| formula | space group | case | method | result |
|---|---|---|---|---|
| Cu$_{2}$GaInO$_{4}$ | P$\bar{3}$m1 | +1% axial strain in the [0001] direction | PBEsol | calculated E$_{gap}$ 0.40 eV |
| BaY$_{2}$Zr | P$\bar{6}$m2 | - | PBEsol | average DOS within approximately ±0.2 eV of the Fermi level 1.354 states/eV per atom |